Computed values

We ran r2SCAN on r2SCAN+rVV10 geometries on reacted acetic acid (split into C2H3O2 (on Al) and H (on O)) on clean (1-102)-oriented α-Al2O3 surface (adsorbed at a surface density of 0.82 × 10¹⁴ per cm²) (remark: other products may be lower) and found that its vacuum-level shift upon adsorption (vs. the adsorbate-free surface) is -0.43 eV.
When adsorbed atomic N on amorphous SiO2 surface with OH at an areal density of 4.1 nm⁻² (adsorbed at a surface density of 0.69 × 10¹⁴ per cm²) is calculated with r2SCAN on r2SCAN+rVV10 geometries (remark: one small patch, and a learned potential made the glass; the surface is metastable, as it has a lower form; a bond of the surface opens), the vacuum-level shift upon adsorption (vs. the adsorbate-free surface) is -0.12 eV.
We ran r2SCAN on r2SCAN+rVV10 geometries on the adsorbed product of the step O-H* + O-Zr(NEtMe)3* → (O)2Zr(NEtMe)2* + HNEtMe (earlier: Zr(NEtMe)4 binds at O-H and loses NEtMe as HNEtMe) on amorphous InGaZnO4 with 6.9 OH per nm² (coverage 0.86 per nm²) (remark: one small patch, and a learned potential made the glass; the surface is metastable, as it has a lower form; the product may have lower forms) and found that its vacuum-level shift upon adsorption (vs. the adsorbate-free surface) is -0.23 eV.
When the adsorbed product of the step Ge-H* + MoO2Cl2 → Ge-MoO2Cl* + HCl on Ge(111):H with a single H on every topmost Ge atom (adsorbed at a surface density of 0.80 × 10¹⁴ per cm²) is calculated with r2SCAN on r2SCAN+rVV10 geometries (remark: the product may have lower forms), the vacuum-level shift upon adsorption (vs. the adsorbate-free surface) is 0.41 eV.
When intact adsorbed InCl3 on hydroxylated monoclinic HfO2(-111), with 2.3 terminal OH and 2.3 bridging OH per nm² (coverage 0.76 per nm²) is calculated with r2SCAN on r2SCAN+rVV10 geometries, the vacuum-level shift upon adsorption (vs. the adsorbate-free surface) is 0.80 eV.
When the adsorbed product of the step OH* + AcOH → OAc* + H2O on hexagonal La2O3(0001) hydroxylated to 10.0 OH groups/nm² (adsorbed at a surface density of 0.83 × 10¹⁴ per cm²) is calculated with r2SCAN on r2SCAN+rVV10 geometries (remark: one of several forms of this termination; the surface is metastable, as it has a lower form; the product may have lower forms), the vacuum-level shift upon adsorption (vs. the adsorbate-free surface) is -0.01 eV.
We ran r2SCAN on r2SCAN+rVV10 geometries on the adsorbed product of the step O-Sn(iPr)(NMe2)2* + H2O → O-Sn(iPr)(NMe2)(OH)* + HNMe2 (earlier: Sn(iPr)(NMe2)3 binds at O-H and loses NMe2 as HNMe2) on hydroxylated wurtzite ZnO(0001) (5.6 bridging OH/nm²) (adsorbed at a surface density of 0.92 × 10¹⁴ per cm²) (remark: the slab has an unscreened polarization field; the product may have lower forms) and found that its vacuum-level shift upon adsorption (vs. the adsorbate-free surface) is 1.17 eV.
We ran r2SCAN on r2SCAN+rVV10 geometries on intact adsorbed AlCl3 on bare (-111) surface of monoclinic ZrO2 (adsorbed at a surface density of 0.75 × 10¹⁴ per cm²) (remark: at best metastable, as a reacted form is lower) and found that its vacuum-level shift upon adsorption (vs. the adsorbate-free surface) is 0.80 eV.
When adsorbed atomic O on clean In2O3(111) (bixbyite, space group Ia-3) (adsorbed at a surface density of 0.56 × 10¹⁴ per cm²) is calculated with r2SCAN on r2SCAN+rVV10 geometries (remark: a bond of the surface opens), the vacuum-level shift upon adsorption (vs. the adsorbate-free surface) is 0.27 eV.
When reacted SiMe3Cl (split into C3H9Si (on F) and Cl (on Al)) on partially F-terminated AlN(0001) (three F to every four top Al atoms) (adsorbed at a surface density of 1.00 × 10¹⁴ per cm²) is calculated with r2SCAN on r2SCAN+rVV10 geometries (remark: the slab has an unscreened polarization field; other products may be lower), the vacuum-level shift upon adsorption (vs. the adsorbate-free surface) is -0.05 eV.
We ran r2SCAN on r2SCAN+rVV10 geometries on reacted MeSO3H (split into CH3O3S (on Ti) and H (on O)) on hydroxylated anatase TiO2(001) at a terminal OH coverage of 4.7 nm⁻² (adsorbed at a surface density of 0.78 × 10¹⁴ per cm²) (remark: the real surface's full reconstruction is left out; other products may be lower) and found that its vacuum-level shift upon adsorption (vs. the adsorbate-free surface) is -0.94 eV.
When reacted F2 (split into 2 × F (on Si)) on clean p(2×2)-reconstructed Si0.5Ge0.5(100) surface with asymmetric dimers (adsorbed at a surface density of 0.82 × 10¹⁴ per cm²) is calculated with r2SCAN on r2SCAN+rVV10 geometries (remark: one random arrangement of the alloy; other products may be lower), the vacuum-level shift upon adsorption (vs. the adsorbate-free surface) is 0.36 eV.
We ran r2SCAN on r2SCAN+rVV10 geometries on the adsorbed product of the step Si-H* + MnCp2 → Si-Mn(C5H5)* + CpH on Si(100)-(2×1), with one H on each dimer atom (coverage 0.85 per nm²) (remark: the product may have lower forms) and found that its vacuum-level shift upon adsorption (vs. the adsorbate-free surface) is -0.52 eV.
When intact adsorbed W(CO)6 on pristine (0001) facet of β-phase Si3N4 (adsorbed at a surface density of 0.67 × 10¹⁴ per cm²) is calculated with r2SCAN on r2SCAN+rVV10 geometries (remark: the surface is metastable, as it has a lower form), the vacuum-level shift upon adsorption (vs. the adsorbate-free surface) is 1.14 eV.
We ran r2SCAN on r2SCAN+rVV10 geometries on intact adsorbed HCOOH on pristine GaN (10-10) facet (adsorbed at a surface density of 1.01 × 10¹⁴ per cm²) (remark: at best metastable, as a reacted form is lower) and found that its vacuum-level shift upon adsorption (vs. the adsorbate-free surface) is 0.68 eV.